DFT results

Crystal, Space group, Case, Theory, Remark, Result
α-cristobalite SiO2(101) with 4.9 single silanols per nm², -, "gain peak (mostly the O-H stretch of OH bonded to Ru and Si) in the infrared difference spectrum (after less before, reacting groups only, field normal to the surface, 20 cm-1 line width) of the step O-H* + Ru(EtCp)(dmpd) → O-Ru(EtCp)* + Hdmpd (dmpd = 2,4-dimethylpentadienyl), 1.6 nm² cell", r2SCAN+rVV10, such values missed their lab check in r2SCAN+rVV10; the product may have lower forms, harmonic frequency ω 3794 cm^-1
diamond cubic Si, Fd-3m, "Sb on Si's site next to interstitial F, charge 0, C3v symmetry, local vibrational mode: the only one, mainly a stretch of Si-F", HSE06 at r2SCAN's lattice, -, "harmonic vibrational frequency (64-site supercell, single k-point) 538 cm^-1"
β-Si3N4(0001) functionalized with NH2 at 6.0/nm² and NH at 6.0/nm², -, "band of the twist of NH2 bonded to Hf and Si (one mode per cell) at the reacting site after the step N-H* + Hf(NEtMe)4 → N-Hf(NEtMe)3* + HNEtMe, cell covering 1.5 square nanometres", r2SCAN+rVV10, such values missed their lab check in r2SCAN+rVV10; the product may have lower forms, harmonic frequency ω 944 cm^-1
alpha-aluminum oxide, "R-3c, rhombohedral", "C substituting for Al paired with the O self-interstitial, charge +2, C1 symmetry, local vibrational mode: the highest of 5", RPBE at r2SCAN's lattice, "its lab check passed, but had no case like this", harmonic frequency ω 1133 cm^-1
gaseous [(LiI)2]⁻, -, "doublet, rearranged, anion of: lithium iodide dimer", ωB97X-D3(BJ), -, harmonic vibrational frequency of mode 1 of 6 (ascending order) 49 cm^-1; harmonic vibrational frequency of mode 2 of 6 (ascending order) 85 cm^-1; harmonic vibrational frequency of mode 3 of 6 (ascending order) 101 cm^-1; harmonic vibrational frequency of mode 4 of 6 (ascending order) 131 cm^-1; harmonic vibrational frequency of mode 5 of 6 (ascending order) 340 cm^-1; harmonic vibrational frequency of mode 6 of 6 (ascending order) 566 cm^-1
GaN(10-10) with 1 ML OH atop surface Ga and 1 ML H atop surface N (one per site), -, "band of the Ga-O stretch of OH bonded to Ga (mixed with the antisymmetric Ga-N stretch of NH bonded to three Ga; skeletal bend at NH bonded to three Ga; 6 modes per cell), cell covering 1.0 square nanometres", GGA-PBEsol, -, intensity-weighted mean harmonic frequency 622 cm^-1
clean monoclinic HfO2(-111) surface, -, "band of the umbrella of CH3 bonded to Si (3 modes per cell) at the reacting site after the step SiMe3(NMe2) → SiMe3* + NMe2*, cell covering 1.3 square nanometres", r2SCAN+rVV10, such values missed their lab check in r2SCAN+rVV10; the product may have lower forms, intensity-weighted mean harmonic frequency 1259 cm^-1; harmonic band position after H → D exchange 1004 cm^-1
gaseous PS2, -, name: phosphorus disulfide, ωB97X-D3(BJ), -, harmonic vibrational frequency of mode 1 of 3 (ascending order) 237 cm^-1; harmonic vibrational frequency of mode 2 of 3 (ascending order) 612 cm^-1; harmonic vibrational frequency of mode 3 of 3 (ascending order) 812 cm^-1
zinc blende gallium(III) arsenide, "F-43m, cubic", "Sn substituting for Ga paired with an interstitial H atom, charge 0, C3v symmetry, local vibrational mode: the 2nd highest of 2, a bend or wag of H across its bond to Sn, 2-fold degenerate", HSE06 at r2SCAN's lattice, -, "harmonic vibrational frequency (64-site supercell, single k-point) 761 cm^-1"
AlN(10-10) with 1 ML NH2 atop surface Al and 1 ML H atop surface N (one per site), -, "band of the rock of NH2 bonded to Al (6 modes per cell), cell covering 0.9 square nanometres", GGA-PBEsol, -, intensity-weighted mean harmonic frequency 729 cm^-1
2H-WS2, P63/mmc, "interstitial H, 2H polytype, at the measured lattice, charge 0, Cs symmetry, local vibrational mode: the 2nd highest of 4, a bend or wag of H across its bond to S", r²SCAN, -, harmonic frequency ω 661 cm^-1; harmonic vibrational frequency of the deuterated defect (H → D) 480 cm^-1; harmonic vibrational wavenumber after ³²S → ³⁴S substitution of one S atom 1.43 Å from the H of the defect 660 cm^-1
4H-silicon carbide, "P6_3mc, hexagonal", "interstitial F atom paired with an interstitial O atom, 4H polytype, charge -1, Cs symmetry, local vibrational mode: the only one, an asymmetric C-O-Si stretch", PBEsol at r2SCAN's lattice, -, harmonic frequency ω 1159 cm^-1
beta-Ga2O3, C2/m, "Li on Ga's site next to interstitial H, charge +1, at a 4-fold site of Ga, Cs symmetry, local vibrational mode: the 2nd highest of 2 found about its light atoms, a bend or wag of H across its bond to O", r²SCAN, further local modes may be missing, harmonic frequency ω 876 cm^-1; harmonic wavenumber (⁶Li in place of ⁷Li at a nearby Li) 879 cm-1
IGZO (InGaZnO4), "P2/m, monoclinic", "O self-interstitial paired with the O self-interstitial, Ga and Zn ordered in rows, charge -2, C1 symmetry, local vibrational mode: the 2nd highest of 2", PBEsol at r2SCAN's lattice, "its lab check passed, but had no case like this; the structure may be metastable in r2SCAN; may depend on the cell's size and k-points", harmonic frequency ω 788 cm^-1